DFT results

bare NiSi (010) substrate (Pnma axes, b < a, c), Cl atom (bonded to Si, and to Si of the surface) of intact adsorbed SiMeCl3, adsorbate coverage of 0.89 per nm²; r²SCAN ΔSCF on r²SCAN+rVV10 geometries (remark: not checked against measurements; the thin slab distorts; the surface is metastable, as it has a lower form; at best metastable, as a reacted form is lower); core-level Cl 2p3/2 binding-energy shift (relative to Cl bonded to Si in gaseous SiMeCl3, after adding the adsorbate-free surface's work function): -1.81 eV; initial-state part of the Cl 2p3/2 shift (relative to Cl bonded to Si in gaseous SiMeCl3, after adding the adsorbate-free surface's work function): 1.10 eV; final-state (screening) part of the Cl 2p3/2 shift (relative to Cl bonded to Si in gaseous SiMeCl3, after adding the adsorbate-free surface's work function): -2.91 eV
a-SiO2 (4.1 Si-CH3/nm²), Cl atom (bonded to Si of the surface) of reacted HfCl4 (split into Cl3Hf (on O) and Cl (on Si)), adsorbate coverage of 0.69 per nm²; r²SCAN ΔSCF on r²SCAN+rVV10 geometries (remark: not checked against measurements; one small patch, and a learned potential made the glass; other products may be lower); core-level Cl 2p3/2 binding-energy shift (relative to Cl bonded to Hf in gaseous HfCl4): -1.42 eV; initial-state part of the Cl 2p3/2 shift (relative to Cl bonded to Hf in gaseous HfCl4): -0.93 eV; final-state (screening) part of the Cl 2p3/2 shift (relative to Cl bonded to Hf in gaseous HfCl4): -0.49 eV
0.25 ML O(fcc)/Ir(111)-(2×2), Cl atom (in Cl3Si; bonded to Si; one of 2 alike) of reacted Si2Cl6 (split into Cl2Si (on Ir and O), Cl3OSi (with O from the slab, on Ir) and Cl (on Ir)), adsorbate coverage of 0.98 per nm²; r²SCAN ΔSCF on r²SCAN+rVV10 geometries (remark: not checked against measurements; other products may be lower; a charge-transfer final state, so the main line may lie higher); core-level Cl 2p3/2 binding-energy shift (relative to Cl bonded to Si in gaseous Si2Cl6, after adding the adsorbate-free surface's work function): -0.73 eV; final-state (screening) part of the Cl 2p3/2 shift (relative to Cl bonded to Si in gaseous Si2Cl6, after adding the adsorbate-free surface's work function): -1.14 eV
clean (10-10) surface of wurtzite ZnO, Cl atom (bonded to 2 Zn of the surface) of the adsorbed product of the step HfCl4 → HfCl3* + Cl*, adsorbate coverage of 0.75 per nm²; HSE06 ΔSCF on r²SCAN+rVV10 geometries (remark: not checked against measurements; the product may have lower forms); core-level Cl 2p3/2 binding-energy shift (relative to Cl bonded to Hf in gaseous HfCl4): -2.65 eV
clean Ru(0001), Cl atom (in ClGe; bonded to Ge) of reacted GeCl4 (split into ClGe (on Ru) and 3 × Cl (on Ru)), adsorbate coverage of 0.99 per nm²; RPBE ΔSCF on r²SCAN+rVV10 geometries (remark: not checked against measurements; other products may be lower; a charge-transfer final state, so the main line may lie higher); core-level Cl 2p3/2 binding-energy shift (relative to Cl bonded to Ge in gaseous GeCl4, after adding the adsorbate-free surface's work function): -3.21 eV
clean Mo(110), Cl atom (in Cl3Si; bonded to Si, and to Mo of the surface) of the adsorbed product of the step SiCl4 → SiCl3* + Cl*, adsorbate coverage of 0.89 per nm²; RPBE ΔSCF on r²SCAN+rVV10 geometries (remark: not checked against measurements; the product may have lower forms); core-level Cl 2p3/2 binding-energy shift (relative to Cl bonded to Si in gaseous SiCl4, after adding the adsorbate-free surface's work function): -2.81 eV
HfO2(001) (monoclinic, clean surface), Cl atom (bonded to 2 Hf of the surface) of reacted TiCl4 (split into Cl3Ti (on Hf and O) and Cl (on Hf)), adsorbate coverage of 0.95 per nm²; HSE06 ΔSCF on r²SCAN+rVV10 geometries (remark: not checked against measurements; the surface is metastable, as it has a lower form; other products may be lower); core-level Cl 2p3/2 binding-energy shift (relative to Cl bonded to Ti in gaseous TiCl4): -2.34 eV
bare TiN(100), Cl atom (bonded to Ti of the surface) of reacted SiCl4 (split into Cl3Si (on Ti) and Cl (on Ti)), coverage 0.86 per nm²; r²SCAN ΔSCF on r²SCAN+rVV10 geometries (remark: not checked against measurements; other products may be lower); core-level Cl 2p3/2 binding-energy shift (relative to Cl bonded to Si in gaseous SiCl4, after adding the adsorbate-free surface's work function): -6.03 eV; initial-state part of the Cl 2p3/2 shift (relative to Cl bonded to Si in gaseous SiCl4, after adding the adsorbate-free surface's work function): -3.44 eV; final-state (screening) part of the Cl 2p3/2 shift (relative to Cl bonded to Si in gaseous SiCl4, after adding the adsorbate-free surface's work function): -2.59 eV
amorphous Al2O3 with 7.2 OH per nm², Cl atom (bonded to Ta) of intact adsorbed TaCl5, coverage 0.90 per nm²; PBEsol ΔSCF on r²SCAN+rVV10 geometries (remark: not checked against measurements; one small patch, and a learned potential made the glass; the surface is metastable, as it has a lower form; a bond of the surface opens); core-level Cl 2p3/2 binding-energy shift (relative to Cl bonded to Ta in gaseous TaCl5, 2.27 Å from its heavy neighbour): -3.48 eV
bare amorphous InGaZnO4 substrate, Cl atom (bonded to Si, and to Ga of the surface) of intact adsorbed SiHCl3, adsorbate coverage of 0.86 per nm²; r²SCAN ΔSCF on r²SCAN+rVV10 geometries (remark: not checked against measurements; one small patch, and a learned potential made the glass; partly dissociated, with a bond stretched by over 18%; at best metastable, as a reacted form is lower); core-level Cl 2p3/2 binding-energy shift (relative to Cl bonded to Si in gaseous SiHCl3): -1.37 eV; initial-state part of the Cl 2p3/2 shift (relative to Cl bonded to Si in gaseous SiHCl3): 0.26 eV; final-state (screening) part of the Cl 2p3/2 shift (relative to Cl bonded to Si in gaseous SiHCl3): -1.63 eV
uncovered (111) face of CoSi2 with a terminal silicon–cobalt–silicon trilayer, Cl atom (in CH3Cl2Si; bonded to Si, and to Si of the surface) of reacted SiMeCl3 (split into CH3Cl2Si (on Co and Si) and Cl (on Co and Si)), adsorbate coverage of 0.91 per nm²; PBEsol ΔSCF on r²SCAN+rVV10 geometries (remark: not checked against measurements; other products may be lower); core-level Cl 2p3/2 binding-energy shift (relative to Cl bonded to Si in gaseous SiMeCl3, after adding the adsorbate-free surface's work function): -2.02 eV
clean β-Si3N4(0001) surface, Cl atom (in ClH2Si; bonded to Si, and to Si of the surface) of reacted SiH2Cl2 (split into ClH2Si (on N and Si) and Cl (on Si)), adsorbate coverage of 0.67 per nm²; r²SCAN ΔSCF on r²SCAN+rVV10 geometries (remark: not checked against measurements; the surface is metastable, as it has a lower form; other products may be lower); core-level Cl 2p3/2 binding-energy shift (relative to Cl bonded to Si in gaseous SiH2Cl2): 0.11 eV; initial-state part of the Cl 2p3/2 shift (relative to Cl bonded to Si in gaseous SiH2Cl2): 1.83 eV; final-state (screening) part of the Cl 2p3/2 shift (relative to Cl bonded to Si in gaseous SiH2Cl2): -1.72 eV
clean Cu(111), Cl atom (bonded to 3 Cu of the surface) of reacted SiMe2Cl2 (split into C2H6ClSi (on Cu) and Cl (on Cu)), adsorbate coverage of 1.14 per nm²; RPBE ΔSCF on r²SCAN+rVV10 geometries (remark: not checked against measurements; other products may be lower); core-level Cl 2p3/2 binding-energy shift (relative to Cl bonded to Si in gaseous SiMe2Cl2, after adding the adsorbate-free surface's work function): -2.71 eV
clean Al(111), Cl atom (bonded to Hf, and to Al of the surface; one of 2 alike) of intact adsorbed HfCl4, adsorbate coverage of 0.91 per nm²; PBEsol ΔSCF on r²SCAN+rVV10 geometries (remark: not checked against measurements); core-level Cl 2p3/2 binding-energy shift (relative to Cl bonded to Hf in gaseous HfCl4, after adding the adsorbate-free surface's work function): -2.98 eV
clean Co(0001), Cl atom (in C3H7ClSi; bonded to Si, and to Co of the surface) of reacted Si(nPr)Cl3 (split into C3H7ClSi (on Co) and 2 × Cl (on Co)), adsorbate coverage of 1.19 per nm²; RPBE ΔSCF on r²SCAN+rVV10 geometries (remark: not checked against measurements; other products may be lower); core-level Cl 2p3/2 binding-energy shift (relative to Cl bonded to Si in gaseous Si(nPr)Cl3, after adding the adsorbate-free surface's work function): -2.47 eV
clean (110)-oriented NiAl surface, Cl atom (in ClSn; bonded to Sn, and to Al of the surface) of reacted SnCl4 (split into Cl3Sn (on Al and Ni) and Cl (on Al and Ni)), adsorbate coverage of 1.08 per nm²; RPBE ΔSCF on r²SCAN+rVV10 geometries (remark: not checked against measurements; other products may be lower); core-level Cl 2p3/2 binding-energy shift (relative to Cl bonded to Sn in gaseous SnCl4, after adding the adsorbate-free surface's work function): -3.12 eV
clean (110)-oriented RuAl surface, Cl atom (bonded to Mo, and to Al and 2 Ru of the surface) of intact adsorbed MoO2Cl2, adsorbate coverage of 1.00 per nm²; PBEsol ΔSCF on r²SCAN+rVV10 geometries (remark: not checked against measurements; partly dissociated, with a bond stretched by over 18%; at best metastable, as a reacted form is lower); core-level Cl 2p3/2 binding-energy shift (relative to Cl bonded to Mo in gaseous MoO2Cl2, after adding the adsorbate-free surface's work function): -2.50 eV
clean Rh(111), Cl atom (bonded to Si, and to Rh of the surface) of intact adsorbed SiMe3Cl, adsorbate coverage of 1.01 per nm²; RPBE ΔSCF on r²SCAN+rVV10 geometries (remark: not checked against measurements; at best metastable, as a reacted form is lower); core-level Cl 2p3/2 binding-energy shift (relative to Cl bonded to Si in gaseous SiMe3Cl, after adding the adsorbate-free surface's work function): -0.71 eV
bare Si(100) slab with p(2×2) dimer buckling, Cl atom (in Cl3Hf; bonded to Hf; one of 3 alike) of the adsorbed product of the step HfCl4 → HfCl3* + Cl*, adsorbate coverage of 0.85 per nm²; r²SCAN ΔSCF on r²SCAN+rVV10 geometries (remark: not checked against measurements; the product may have lower forms); core-level Cl 2p3/2 binding-energy shift (relative to Cl bonded to Hf in gaseous HfCl4): -2.57 eV; initial-state part of the Cl 2p3/2 shift (relative to Cl bonded to Hf in gaseous HfCl4): -0.54 eV; final-state (screening) part of the Cl 2p3/2 shift (relative to Cl bonded to Hf in gaseous HfCl4): -2.03 eV